First-principles data

| compound | space group | functional | result |
|---|---|---|---|
| V₂P₅ | Pnma | DFT (r2SCAN) | plasma frequency 1.88 eV; rms Fermi velocity ⟨v_F²⟩^(1/2) 2.20 ×10⁵ m/s; product of resistivity and mean free path 32.0 ×10⁻¹⁶ Ω m²; minimum plasma energy ħω_p 1.63 eV; ω_p,max 2.19 eV; product of resistivity and electron mean free path along the most favourable axis 24.6 ×10⁻¹⁶ Ω m² |
| LaPdIn | P6̄2m | DFT (r2SCAN) | plasma frequency 3.29 eV; rms Fermi velocity ⟨v_F²⟩^(1/2) 3.14 ×10⁵ m/s; product of resistivity and mean free path 17.4 ×10⁻¹⁶ Ω m²; minimum plasma energy ħω_p 2.81 eV; ω_p,max 4.08 eV; product of resistivity and electron mean free path along the most favourable axis 10.8 ×10⁻¹⁶ Ω m² |
| MgRh₂Ga₅ | Immm | DFT (r2SCAN) | plasma frequency 4.38 eV; rms Fermi velocity ⟨v_F²⟩^(1/2) 5.99 ×10⁵ m/s; product of resistivity and mean free path 17.8 ×10⁻¹⁶ Ω m²; minimum plasma energy ħω_p 4.01 eV; ω_p,max 4.98 eV; product of resistivity and electron mean free path along the most favourable axis 15.8 ×10⁻¹⁶ Ω m² |
| Ba₂Pd₅Sn₄ | Fmmm | DFT (r2SCAN) | plasma frequency 3.59 eV; rms Fermi velocity ⟨v_F²⟩^(1/2) 4.53 ×10⁵ m/s; product of resistivity and mean free path 18.5 ×10⁻¹⁶ Ω m²; minimum plasma energy ħω_p 3.11 eV; ω_p,max 4.06 eV; product of resistivity and electron mean free path along the most favourable axis 15.5 ×10⁻¹⁶ Ω m² |
| Y₂PdTe | R3̄m | r2SCAN+rVV10 | plasma frequency 2.91 eV; rms Fermi velocity ⟨v_F²⟩^(1/2) 3.56 ×10⁵ m/s; product of resistivity and mean free path 23.4 ×10⁻¹⁶ Ω m²; minimum plasma energy ħω_p 2.73 eV; ω_p,max 3.24 eV; product of resistivity and electron mean free path along the most favourable axis 19.9 ×10⁻¹⁶ Ω m² |
| Hg₂SnI₂ | Cmmm | r2SCAN+rVV10 | plasma frequency 1.67 eV; rms Fermi velocity ⟨v_F²⟩^(1/2) 7.11 ×10⁵ m/s; product of resistivity and mean free path 146 ×10⁻¹⁶ Ω m²; minimum plasma energy ħω_p 0.59 eV; ω_p,max 2.76 eV; product of resistivity and electron mean free path along the most favourable axis 58.3 ×10⁻¹⁶ Ω m² |
| La2FeNi3As4 | P-4m2 | DFT (r2SCAN) | plasma frequency 2.27 eV; rms Fermi velocity ⟨v_F²⟩^(1/2) 2.47 ×10⁵ m/s; product of resistivity and mean free path 28.5 ×10⁻¹⁶ Ω m²; minimum plasma energy ħω_p 1.31 eV; ω_p,max 2.63 eV; product of resistivity and electron mean free path along the most favourable axis 22.6 ×10⁻¹⁶ Ω m² |
| BaNiRhCu | R3m | DFT (r2SCAN) | plasma frequency 3.01 eV; rms Fermi velocity ⟨v_F²⟩^(1/2) 4.06 ×10⁵ m/s; product of resistivity and mean free path 22.5 ×10⁻¹⁶ Ω m²; minimum plasma energy ħω_p 1.59 eV; ω_p,max 3.51 eV; product of resistivity and electron mean free path along the most favourable axis 16.1 ×10⁻¹⁶ Ω m² |
| Zr₂Co₃Ga | P6₃/mmc | DFT (r2SCAN) | plasma frequency 2.01 eV; rms Fermi velocity ⟨v_F²⟩^(1/2) 2.36 ×10⁵ m/s; product of resistivity and mean free path 31.1 ×10⁻¹⁶ Ω m²; minimum plasma energy ħω_p 1.63 eV; ω_p,max 2.61 eV; product of resistivity and electron mean free path along the most favourable axis 19.7 ×10⁻¹⁶ Ω m² |
| Y₂Pd₃ZnAl₄ | P4̄m2 | DFT (r2SCAN) | plasma frequency 5.08 eV; rms Fermi velocity ⟨v_F²⟩^(1/2) 5.45 ×10⁵ m/s; product of resistivity and mean free path 11.1 ×10⁻¹⁶ Ω m²; minimum plasma energy ħω_p 3.56 eV; ω_p,max 5.69 eV; product of resistivity and electron mean free path along the most favourable axis 8.82 ×10⁻¹⁶ Ω m² |
| Mg₆AlO₈ | Fm3̄m | DFT (r2SCAN) | plasma frequency 1.46 eV; rms Fermi velocity ⟨v_F²⟩^(1/2) 1.45 ×10⁵ m/s; product of resistivity and mean free path 37.0 ×10⁻¹⁶ Ω m²; degree of spin polarization of the current -96 % |
| AgZn₅Al | C2/c | DFT (r2SCAN) | plasma frequency 6.04 eV; rms Fermi velocity ⟨v_F²⟩^(1/2) 10.2 ×10⁵ m/s; product of resistivity and mean free path 14.7 ×10⁻¹⁶ Ω m²; minimum plasma energy ħω_p 5.89 eV; ω_p,max 6.22 eV; product of resistivity and electron mean free path along the most favourable axis 13.9 ×10⁻¹⁶ Ω m² |
| Ho2SbO2 | I4/mmm | DFT (r2SCAN) | plasma frequency 4.86 eV; rms Fermi velocity ⟨v_F²⟩^(1/2) 11.9 ×10⁵ m/s; product of resistivity and mean free path 24.7 ×10⁻¹⁶ Ω m²; minimum plasma energy ħω_p 0.33 eV; ω_p,max 5.94 eV; product of resistivity and electron mean free path along the most favourable axis 16.5 ×10⁻¹⁶ Ω m² |
| EuY₂Cu₂Al₇ | R3̄m | DFT (r2SCAN) | plasma frequency 3.18 eV; rms Fermi velocity ⟨v_F²⟩^(1/2) 3.74 ×10⁵ m/s; product of resistivity and mean free path 19.7 ×10⁻¹⁶ Ω m²; minimum plasma energy ħω_p 2.49 eV; ω_p,max 3.47 eV; product of resistivity and electron mean free path along the most favourable axis 16.5 ×10⁻¹⁶ Ω m² |
| Y₈SiP₃Te₄ | R3̄m | r2SCAN+rVV10 | plasma frequency 3.70 eV; rms Fermi velocity ⟨v_F²⟩^(1/2) 6.57 ×10⁵ m/s; product of resistivity and mean free path 24.2 ×10⁻¹⁶ Ω m²; minimum plasma energy ħω_p 2.61 eV; ω_p,max 4.14 eV; product of resistivity and electron mean free path along the most favourable axis 19.5 ×10⁻¹⁶ Ω m² |
| CrB4 | Pnnm | DFT (r2SCAN) | plasma frequency 2.18 eV; rms Fermi velocity ⟨v_F²⟩^(1/2) 4.34 ×10⁵ m/s; product of resistivity and mean free path 47.3 ×10⁻¹⁶ Ω m²; minimum plasma energy ħω_p 1.26 eV; ω_p,max 2.77 eV; product of resistivity and electron mean free path along the most favourable axis 32.3 ×10⁻¹⁶ Ω m² |
| CaPd₄SnP₂ | P4/mmm | DFT (r2SCAN) | plasma frequency 4.82 eV; rms Fermi velocity ⟨v_F²⟩^(1/2) 6.39 ×10⁵ m/s; product of resistivity and mean free path 13.9 ×10⁻¹⁶ Ω m²; minimum plasma energy ħω_p 3.95 eV; ω_p,max 5.20 eV; product of resistivity and electron mean free path along the most favourable axis 12.0 ×10⁻¹⁶ Ω m² |
| Y2Pt9Sn | P4/mmm | DFT (r2SCAN) | plasma frequency 3.49 eV; rms Fermi velocity ⟨v_F²⟩^(1/2) 3.79 ×10⁵ m/s; product of resistivity and mean free path 17.7 ×10⁻¹⁶ Ω m²; minimum plasma energy ħω_p 3.17 eV; ω_p,max 3.64 eV; product of resistivity and electron mean free path along the most favourable axis 16.2 ×10⁻¹⁶ Ω m² |
| Ba₂MgAg₇ | P4̄m2 | DFT (r2SCAN) | plasma frequency 4.38 eV; rms Fermi velocity ⟨v_F²⟩^(1/2) 6.80 ×10⁵ m/s; product of resistivity and mean free path 18.9 ×10⁻¹⁶ Ω m²; minimum plasma energy ħω_p 3.97 eV; ω_p,max 4.57 eV; product of resistivity and electron mean free path along the most favourable axis 17.5 ×10⁻¹⁶ Ω m² |
| Ca2Cu4Ga3Sn | P-4m2 | DFT (r2SCAN) | plasma frequency 5.33 eV; rms Fermi velocity ⟨v_F²⟩^(1/2) 7.17 ×10⁵ m/s; product of resistivity and mean free path 13.2 ×10⁻¹⁶ Ω m²; minimum plasma energy ħω_p 2.35 eV; ω_p,max 6.31 eV; product of resistivity and electron mean free path along the most favourable axis 9.53 ×10⁻¹⁶ Ω m² |
| TaRh | P4/mmm | DFT (r2SCAN) | plasma frequency 7.48 eV; rms Fermi velocity ⟨v_F²⟩^(1/2) 6.90 ×10⁵ m/s; product of resistivity and mean free path 6.29 ×10⁻¹⁶ Ω m²; minimum plasma energy ħω_p 7.41 eV; ω_p,max 7.60 eV; product of resistivity and electron mean free path along the most favourable axis 6.21 ×10⁻¹⁶ Ω m² |
| ZrPtGa5 | P4/mmm | DFT (r2SCAN) | plasma frequency 5.63 eV; rms Fermi velocity ⟨v_F²⟩^(1/2) 7.45 ×10⁵ m/s; product of resistivity and mean free path 12.3 ×10⁻¹⁶ Ω m²; minimum plasma energy ħω_p 4.12 eV; ω_p,max 6.25 eV; product of resistivity and electron mean free path along the most favourable axis 10.1 ×10⁻¹⁶ Ω m² |
| Ti₃PdAl₄ | P4/mmm | DFT (r2SCAN) | plasma frequency 3.93 eV; rms Fermi velocity ⟨v_F²⟩^(1/2) 3.92 ×10⁵ m/s; product of resistivity and mean free path 13.2 ×10⁻¹⁶ Ω m²; minimum plasma energy ħω_p 3.70 eV; ω_p,max 4.04 eV; product of resistivity and electron mean free path along the most favourable axis 12.0 ×10⁻¹⁶ Ω m² |
| CaPdAgAu | I-4m2 | DFT (r2SCAN) | plasma frequency 5.51 eV; rms Fermi velocity ⟨v_F²⟩^(1/2) 9.35 ×10⁵ m/s; product of resistivity and mean free path 15.4 ×10⁻¹⁶ Ω m²; minimum plasma energy ħω_p 5.40 eV; ω_p,max 5.74 eV; product of resistivity and electron mean free path along the most favourable axis 13.4 ×10⁻¹⁶ Ω m² |